1. Sr$_2$GaTaO$_6$ (Fm$\bar{3}$m), neutral point defect V$_{\mathrm{Sr}}$, simulation box of 40 atoms: DFT-r2SCAN mean outward displacement of first-shell atoms from the defect site 0.084 Å, largest host-atom relaxation distance 0.084 Å
2. Sb$_2$SeTe$_2$ (C2/m): LAK (remark: doubtful: it includes the strain energy of another functional's geometry) heat of formation -0.05 eV/atom
3. Pd$_2$NiSn$_4$(10$\bar{1}$1) surface (R$\bar{3}$m), 10.8 Å thick layer: DFT-PBEsol surface energy γ 0.90 J/m2
4. trigonal RbNiInCl6 (P312, No. 149), neutral native chlorine interstitial, 27-atom simulation cell, with respect to the elemental phases: DFT-PBEsol formation energy 0.60 eV
5. MgAu$_6$ (P4/mmm), point defect Ag$_{\mathrm{Au}}$ (8-fold site), site fraction 1/24: DFT-PBEsol substitution energy E$_{sub}$ 0.05 eV
6. CaAl$_2$O$_4$ (P2$_1$/m), point defect Na$_{\mathrm{Al}}$ (site 1 of 2), site fraction 1/8: GAM theoretical maximum bandgap in the neighbourhood of the Fermi energy 4.571 eV, theoretical E$_{LUMO}$ − E$_{HOMO}$ 0.000 eV
7. Zr$_6$CN$_2$ (P$\bar{3}$1m): DFT-r2SCAN a 5.712 Å, c 5.322 Å, ρ$_{calc}$ 6.485 g/cm3, mean nearest-neighbour distance 2.285 Å, shortest interatomic distance d$_{min}$ 2.283 Å
8. Hf$_{19}$TiN$_8$ (P1): AM05 DOS within ~0.4 eV of E$_F$ 0.591 states/eV per atom
9. Ca$_2$ZnNAs(010) surface (P2$_1$/m), 3.8 Å thick layer: N12 (remark: doubtful: it includes the strain energy of another functional's geometry) surface energy γ 0.78 J/m2
10. Ga$_2$Ti$_2$O$_7$ (P2$_1$/c): MACE-MPA-0 (machine-learned potential) bulk elastic modulus 70 GPa
11. SrO, (10-11) film, about 15 Å thick, with S for the outermost O: DFT-PBEsol theoretical electronic band gap 1.18 eV
12. NaAuPbTe$_2$ (P$\bar{1}$): SG4 theoretical maximum bandgap in the neighbourhood of the Fermi energy 0.924 eV, theoretical E$_{LUMO}$ − E$_{HOMO}$ 0.924 eV
13. ZrNbAlC(11$\bar{2}$0) surface (P$\bar{6}$m2), 4.8 Å thick layer: DFT-r2SCAN DOS within ~0.2 eV of E$_F$ 0.567 states/eV per atom
14. RhNi$_3$Ge$_4$ (Pm), neutral point defect V$_{\mathrm{Ni}}$ (site 1 of 3), simulation box of 32 atoms: DFT-PBEsol DOS within ~0.4 eV of E$_F$ 0.338 states/eV per atom
15. Rb$_4$KH$_5$(11$\bar{2}$0) surface (R$\bar{3}$m), 4.1 Å thick layer: DFT (LDA) electron affinity χ 0.31 eV
16. B6N3P2As (P3m1), neutral As vacancy, 48-atom cell: r2SCAN+SOC DOS within ~0.4 eV of E$_F$ 0.075 states/eV per atom
17. IrRhGe$_4$(010) surface (I4$_1$/amd), 8.3 Å thick layer: DFT-r2SCAN vacuum work function 4.73 eV
18. SrIrZnSn (R3m), point defect Pb$_{\mathrm{Sn}}$, site fraction 1/8: DFT-r2SCAN substitution energy E$_{sub}$ 0.55 eV
19. W$_2$Al, thin (11$\bar{2}$0)-oriented layer, parent-cubic {110} orientation, thickness of about 13 Å, with replacement of the outermost aluminum by platinum: SG4 DOS within ~0.2 eV of E$_F$ 0.736 states/eV per atom
20. Be$_2$HgZnTe$_4$ (P3m1), point defect As$_{\mathrm{Te}}$ (next to 1 Be and 3 Zn), site fraction 1/16: DFT-r2SCAN substitution energy E$_{sub}$ 0.66 eV
21. La$_2$YPt$_2$ (P4/mbm), neutral point defect V$_{\mathrm{Pt}}$, simulation box of 30 atoms: DFT-r2SCAN mean outward displacement of first-shell atoms from the defect site 0.055 Å, largest host-atom relaxation distance 0.095 Å
22. Fe$_3$Sn, thin (10$\bar{1}$0)-oriented layer, roughly 9 angstroms thick: DFT-HSE06 (remark: doubtful) vacuum work function 4.42 eV
23. TiVWFeCo8 (Cm): PET-OMat-S (machine-learned potential) bulk elastic modulus 181 GPa
24. In$_2$Ga$_2$P$_3$As (P1), neutral point defect Ga$_{\mathrm{In}}$ (site 1 of 4), 32-atom supercell, referenced to the pure elements: DFT (LDA) (remark: doubtful: it includes the strain energy of another functional's geometry) formation energy -0.22 eV